compound	symmetry	case	functional	remark	result
the aqueous half-reaction [VOCl2(H2O)3]⁺ + H⁺ + e⁻ ⇌ [VCl2(OH)(H2O)3]⁺	-	-	r2SCAN-D4/SMD//B3LYP-D4 with 12 explicit outer waters	the method's mean absolute error on like measurements is 0.30 V	standard electrode potential vs SHE 0.64 V
W(cyclo-CCHCHCHCHCH)(C6H6) adsorbed on the W(110) surface	-	-	optB88-vdW//rev-vdW-DF2	the same calculation in rev-vdW-DF2 missed its lab check	formation energy with W(s), CH4(g) and H2(g) as reference states 9.62 eV
amorphous Ga-Zn oxide (Ga:Zn = 2:1)	-	Ga atom (with a share of the trapped electrons; neighbours O at 1.87, 1.87 and 1.98 Å; nearest metal Ga at 2.60 Å; 1.51 Å from the defect) at an O vacancy (charge 0; the missing O was bonded to 2 Ga and 1 Zn; nearest metals Ga at 1.5 Å, Ga at 1.7 Å, Zn at 2.2 Å, Ga at 3.2 Å and Ga at 3.3 Å)	r²SCAN	not checked against measurements; a learned potential made the glass; with the core hole its sign may differ	initial-state ΔBE(Ga 1s) vs. the Ga mean in the defect-free film 0.19 eV; ΔEB(Ga 1s, initial state) with respect to the same site in the defect-free cell 0.14 eV
interstitial H in amorphous In-Ga oxide (In:Ga = 1:5)	-	mean over 12 sites with 1 Ga around the site	HSE06	a learned potential made the glass; probably too shallow; leaves out levels buried in the valence band	occupied H single-particle level referenced to the conduction band edge, charge -1 -2.75 eV
a-InGaZnO4 (6.9 OH/nm²)	-	Cl atom (bonded to Zn; accepting 2 H bonds from O) of intact adsorbed ZnCl2, adsorption density 0.86 nm⁻²	r2SCAN+rVV10	one small patch, and a learned potential made the glass; the surface is metastable, as it has a lower form; a bond of the surface opens	bonded Cl–Zn distance 2.23 angstrom; smallest hydrogen–acceptor separation in hydrogen bonds donated to this atom by oxygen 2.11 angstrom; height relative to the topmost heavy atom of the surface before adsorption 0.4 angstrom
Sc-doped t-Hf0.5Zr0.5O2 (P42/nmc) with 6.25% cation substitution, 1.56% charge-compensating and 3.12% uncompensated O vacancies per O site	-	zero pressure, one Hf15Zr15Sc2O61 SQS	r²SCAN	not checked against measurements; the tetragonal cell is distorted, and is tetragonal only on average	shortest lattice parameter of the pseudocubic cell 5.077 angstrom; intermediate pseudocubic lattice constant 5.081 angstrom; longest edge of the pseudocubic cell 5.187 angstrom
amorphous indium zinc oxide with an atomic In:Zn ratio of 1:5	-	O atom (bonded to 1 In and 3 Zn; 3.28 Å from the defect) at an O vacancy (charge +2; the missing O was bonded to 2 In and 2 Zn; nearest metals In at 1.8 Å, Zn at 2.2 Å, Zn at 2.5 Å, In at 2.9 Å and Zn at 3.2 Å)	r²SCAN	not checked against measurements; a learned potential made the glass; without the cell's charged background, about 0.2 eV higher per unit of positive charge; with the core hole its sign may differ	initial-state ΔBE(O 1s) vs. the O mean in the defect-free film -0.39 eV; ΔEB(O 1s, initial state) with respect to the same site in the defect-free cell -0.14 eV
amorphous In-Ga-Zn oxide (In:Ga:Zn = 2:1:2)	-	O atom (bonded to 2 In and 1 Zn; 2.91 Å from the defect) at interstitial H (charge -1; as H on metal; nearest metals Zn at 1.7 Å, Zn at 1.7 Å, In at 2.7 Å, In at 3.2 Å and Zn at 3.4 Å)	r²SCAN	not checked against measurements; a learned potential made the glass; usually not the lowest form at this charge; without the cell's charged background, about 0.2 eV higher per unit of positive charge; with the core hole its sign may differ	initial-state ΔBE(O 1s) vs. the O mean in the defect-free film -0.52 eV; ΔEB(O 1s, initial state) with respect to the same site in the defect-free cell -0.27 eV
regular Si-Si bond with added 2 H near the interface of Si4O5N2 on Si(001)	-	distance from interface 1 into the Si: 1.0 Å	r²SCAN	one site in one model; this method missed its lab check	length of the Si-H bond, charge 0 1.495 angstrom; harmonic Si–H stretching wavenumber in charge state 0 2166 1/cm; anharmonic Si–H stretching frequency, charge state 0 2099 1/cm; harmonic Si–deuterium stretch wavenumber, q = 0 1558 1/cm; anharmonic Si–D stretching-mode wavenumber (q = 0) 1524 1/cm
the aqueous cleavage of the Si-H bond of Si(OH)2F-H by OH⁻	-	3 further explicit waters, etchant at 1 mol/L, associative path	ωB97M-V/C-PCM//B3LYP-D4	this method missed its lab check; the change with temperature is unreliable	log₁₀(k_TST/s⁻¹) per bond (80 °C, [etchant] = 1 M) 6.0
Ta adatom on free-standing O-doped 1H-WSe2 monolayer (one upper-face Se replaced by O)	-	-	r2SCAN+rVV10	not checked against measurements; the highest hop lies on one face, not in the crossing; assumes that the spin changes freely; a lower state that displaces an atom of the sheet isn't counted	out-of-plane migration barrier through the layer, starting at the deepest site 2.47 eV
reaction MoH2(EtCp)2(g) + 4 chd(g) → Mo(s) + 4 C6H6(g) + 7 C2H4(g)	-	chd: 1,3-cyclohexadiene	r2SCAN+rVV10//rev-vdW-DF2	this method missed its lab check, putting depositions too far uphill	ΔE_elec of reaction 2.10 eV; ΔG at 200 °C with each gas at 1 bar -2.80 eV; ΔG at 300 °C with each gas at 1 bar -3.75 eV; ΔG at 400 °C with each gas at 1 bar -4.69 eV
the gas-phase reaction HfCp2Cl2 + SiF(OH)(OSiH3)2 → Hf(OSiF(OSiH3)2)CpCl2 + CpH	-	second reactant: a molecular model of a silanol beside a fluoride; surface modeled: silica	transition-state theory with Eckart tunneling on ωB97M-V//ωB97X-D3(BJ)	not checked against measurements	log10 of the bimolecular rate constant in cm³/(molecule·s) at 100 °C (high-pressure limit) -23.6; log10 of the bimolecular rate constant in cm³/(molecule·s) at 200 °C (high-pressure limit) -22.5; log10 of the bimolecular rate constant in cm³/(molecule·s) at 300 °C (high-pressure limit) -21.6; log10 of the bimolecular rate constant in cm³/(molecule·s) at 400 °C (high-pressure limit) -21.0
CoSi2 (fluorite, C1), Σ11 (113)[1-10] symmetric tilt GB, Ti on Si site	-	area per solute atom of 0.94 nm²	RPBE	not checked against measurements; the fracture surfaces are metastable	Rice-Wang embrittlement energy per solute atom, signed negative for embrittlers and positive for cohesion enhancers, solute at its lowest-energy site on either fracture surface -0.26 eV
one K atom on free-standing monolayer h-BN with a single N vacancy	-	-	RPBE on r2SCAN+rVV10 geometries	the same calculation in r2SCAN+rVV10 missed its lab check	E_bind at the most favourable binding site, free-atom reference, positive when bound 1.02 eV; energy of the transition state for crossing the sheet, with the free atom as zero 6.66 eV; energy at the most stable site relative to an adatom on the pristine sheet -1.09 eV; saddle-point energy for permeation through the sheet, relative to an adatom on the pristine sheet 6.58 eV
Pca2_1 Hf0.5Zr0.5O2:(La,Si) with 6.25% La and 3.12% Si on the cation sublattice and 1.56% charge-compensating V_O on the O sublattice	-	zero pressure, one Zr15Hf14La2SiO63 SQS	LDA	not checked against measurements	a-axis length 5.214 angstrom; unit-cell edge b 5.030 angstrom; c-axis lattice parameter 5.081 angstrom
Ti(NEtMe)4 adsorbed on bare C54-TiSi2(001)	-	adsorbed as the whole molecule, 0.64 per square nanometre	r2SCAN+rVV10	partly dissociated, with a bond stretched by over 18%; the thin slab distorts; the surface is metastable, as it has a lower form; at best metastable, as a reacted form is lower in r2SCAN+rVV10; a bond of the surface opens	Bader net charge on the adsorbed molecule or its fragments -0.33 e; change in surface work function due to the adsorbate -0.86 eV
interstitial H near the Si3N4/GaN interfaces on both polar faces	-	0.0 Å into the amorphous Si3N4 from interface 2, the N face, (000-1), of GaN against Si3N4, bonded to 1 N at charge +1, bonded to 1 N at charge -1	HSE06	one site in one model; the H stays a proton, with its electrons on the stack's own atoms; this method missed its lab check	Fermi-contact term A_iso for Si-29, atom of highest spin density, q = 0 -1052.7 MHz
reaction Ir(Me-amd)(CO)2* → Ir(Me-amd)(CO)* + CO* on Si-terminated IrSi(011) (axes b < a < c)	-	Me-amd: N,N'-dimethylacetamidinate	harmonic transition-state theory on rev-vdW-DF2	this method missed its lab check on barriers	log10(kf/s⁻¹) at 200 °C 6.8; log10(kf/s⁻¹) at 300 °C 8.0; log10(kf/s⁻¹) at 400 °C 8.8; log10(k_rev/s⁻¹) at 300 °C, per site at unit coverages 4.3; log10 of the reactive uptake coefficient per gas-surface collision at T = 300 °C 0.0
cod adsorbed on Rh(211)	-	cod: 1,5-cyclooctadiene	detailed balance with unit sticking on rev-vdW-DF2	this method missed its lab check on binding energies	log10 of the desorption rate constant in s⁻¹ at 200 °C -10.5; log10 of the desorption rate constant in s⁻¹ at 300 °C -5.5; log10 of the desorption rate constant in s⁻¹ at 400 °C -2.0
neutral O atom interacting with a neutral Sr atom in vacuum	-	lowest potential curve found, separated-atom asymptote set to zero	scalar-relativistic r2SCAN	not checked against measurements	potential energy of interaction with the atoms 0.15 Å apart 10077.4 eV; potential energy of interaction with the atoms 0.2 Å apart 5884.8 eV; potential energy of interaction with the atoms 0.25 Å apart 3776.4 eV; potential energy of interaction with the atoms 0.3 Å apart 2494.1 eV; potential energy of interaction with the atoms 0.35 Å apart 1700.4 eV; potential energy of interaction with the atoms 0.4 Å apart 1196.8 eV
amorphous indium zinc oxide with an atomic In:Zn ratio of 1:3	-	O atom (neighbours Zn at 1.97 Å (which has 4 O), Zn at 1.99 Å (4 O), Zn at 2.00 Å (4 O), Zn at 2.17 Å (5 O); 2.41 Å from the defect) at interstitial H (charge 0; as H on metal; nearest metals Zn at 1.8 Å, Zn at 1.8 Å, Zn at 2.4 Å, Zn at 3.0 Å and Zn at 3.1 Å)	r²SCAN	a learned potential made the glass; the structure isn't a minimum in HSE06; this form is never the stable one in HSE06	¹⁷O isotropic hfcc -29.5 MHz; ¹⁷O hyperfine coupling Axx (smallest-magnitude principal value) -0.8 MHz; intermediate-magnitude ¹⁷O A-tensor principal component -1.0 MHz; principal ¹⁷O hyperfine coupling constant of largest magnitude -86.6 MHz
CuAl2	I4/mcm	migration of the B interstitial, along the [001] axis of maximum diffusivity	PBEsol + harmonic transition-state theory on rescaled r2SCAN geometries and vibrations	not checked against measurements	log10 of the diffusion coefficient in m²/s at 100 °C -10.7; log10 of the diffusion coefficient in m²/s at 400 °C -9.0; log10 of the diffusion coefficient in m²/s at 800 °C -8.2; diffusion activation energy Q (from the slope of the Arrhenius plot at 400 °C) 0.29 eV; log10 of the diffusion pre-exponential factor D0 (m²/s) at 400 °C -6.8
clean (10-10)-oriented GaN surface	-	reaction Zn (adatom) + Ga (top layer) → Zn (top layer) + Ga (adatom) (incorporation of an adatom), cell cross-section 1.32 nm² parallel to the surface	HSE06-D3(BJ)//r2SCAN+rVV10	not checked against measurements	energy of incorporation, negative when favorable -0.21 eV
PtCu3	Pm-3m	averaged over orientations, single crystal with fully diffuse surfaces	r2SCAN + SOC + a Boltzmann size-effect model	not checked against measurements; its bulk resistivity comes from a calculation that missed its lab check	square-wire resistivity at 295 K and 5 nm linewidth 22.6 μΩ-cm; square-wire resistivity at 295 K and 10 nm linewidth 13.5 μΩ-cm; square-wire resistivity at 295 K and 20 nm linewidth 8.73 μΩ-cm; square-wire resistivity at 295 K and 50 nm linewidth 5.84 μΩ-cm
gas-phase reaction Mo(NEt2)5 → Mo(NHEt)(NEt2)4 + C2H4	-	-	ωB97M(2)//PBE0-D3(BJ)	not checked against measurements	reaction enthalpy at 298 K 45.6 kJ/mol
wurtzite Al0.75Sc0.25N doped with 8.33% Lu on the cation sites	-	zero pressure, one Al32Sc12Lu4N48 SQS	PBEsol	-	basal-plane static dielectric constant at fixed strain 9.99; clamped static relative permittivity along the c axis 13.86
RuAl	Pm-3m	neutral Al vacancy	PBEsol on r2SCAN geometries	not checked against measurements; the vacancy wasn't relaxed in its final electronic state; the vacancy reconstructs	formation energy referenced to bulk Al 3.79 eV
free-standing (100) film of 3 cation layers cut from body-centred tetragonal (P42/mnm) ZnO	-	indices based on a 5.5 × 5.5 × 3.3 Å unit cell, bare surfaces	LDA on r2SCAN+rVV10 geometries	not checked against measurements	surface energy (mean of both faces) 0.76 J/m2; energy relative to bulk wurtzite (P63mc) 357.2 meV per cation; energy of the crystal that it was cut from relative to the bulk wurtzite (P63mc) phase 73.0 meV per cation; absolute vacuum-level difference between the two surfaces 0.00 eV
amorphous In-Ga-Zn oxide (In:Ga:Zn = 2:1:1)	-	Zn atom (neighbours O at 1.94, 2.02 and 2.02 Å; nearest metal Zn at 2.88 Å; 1.87 Å from the defect) with the most spin in its sphere at an O vacancy (charge +1; the missing O was bonded to 2 In and 2 Zn; nearest metals Zn at 1.9 Å, Zn at 2.0 Å, In at 2.4 Å, In at 2.5 Å and Ga at 3.3 Å)	r²SCAN	not checked against measurements; a learned potential made the glass; it may ionize in a larger cell; the isotropic part lacks core polarization; this form is never the stable one in HSE06	⁶⁷Zn Fermi contact coupling constant 355 MHz; principal value of A(⁶⁷Zn) with the smallest magnitude 348 MHz; intermediate-magnitude principal value of the ⁶⁷Zn hyperfine tensor 349 MHz; principal value of A(⁶⁷Zn) with the largest magnitude 369 MHz
SiO2/Si(110) interface	-	Si atom (bonded to 3 Si at 2.35 to 2.40 Å; 2.2 Å from the defect's centre; 4.6 Å into the Si from the interface) at a Si vacancy (charge -1; spin moment 1 μB; 4.8 Å into the Si from the interface) in a stack	PBEsol ΔSCF on HSE06 geometries	atoms' shifts narrowly missed their lab check; one small model of the interface; the mean of any spin-split line; includes a move of the unpaired electrons, which photoemission may not show; the frozen core made Si's shifts 12% too large in test molecules	Si 2p core-level shift (CLS) referenced to the same atom in the defect-free cell -0.81 eV
complex of RuHF4 with AlH2F formed when RuF5 and AlH3 exchange ligands in the gas phase	-	2S + 1 = 4	ωB97X-V	a structure keeps a stray imaginary mode	Ru–F distance (bond broken in the reaction) 3.88 angstrom; Mayer bond order (MBO) of the Ru–F bond cleaved during the reaction 0.00; Al–H distance (bond broken in the reaction) 3.43 angstrom; Mayer bond order (MBO) of the Al–H bond cleaved during the reaction 0.00; Ru–H distance (bond formed in the reaction) 1.53 angstrom; MBO of the Ru–H bond that forms in the reaction 0.97